Within RPBE on rescaled r²SCAN geometries, a free-standing 1.12 nm thick (110) film of Mo in Im-3m (5 atomic layers, with 7.1 N atoms/nm² adsorbed in an ordered layer on the top face) (remark: not checked against measurements) is found to have a [E(slab + n N) − E(slab) − (n/2) E(N2)]/n without ZPE of -1.23 eV.
Within r2SCAN, a suspended (110)-oriented film, 0.63 nm in thickness, of ruthenium aluminide in Pm-3m, #221 (slab of 3 atomic layers, ordered N adlayer (7.9 atoms/nm²) on the top surface) (remark: not checked against measurements) is found to have a [E(slab + n N) − E(slab) − (n/2) E(N2)]/n without ZPE of -0.15 eV.
A suspended (010)-oriented film, 1.84 nm in thickness, of nickel monosilicide in Pnma, #62 (slab of 11 atomic layers, ordered N adlayer (3.5 atoms/nm²) on the top surface) was studied in r2SCAN (remark: not checked against measurements), where its [E(slab + n N) − E(slab) − (n/2) E(N2)]/n without ZPE equals -1.16 eV.
Within PBEsol on rescaled r²SCAN geometries, a suspended (110)-oriented film, 0.64 nm in thickness, of IrAl in Pm-3m, #221 (slab of 3 atomic layers, ordered N adlayer (7.9 atoms/nm²) on the top surface) (remark: not checked against measurements) is found to have a [E(slab + n N) − E(slab) − (n/2) E(N2)]/n without ZPE of 0.54 eV.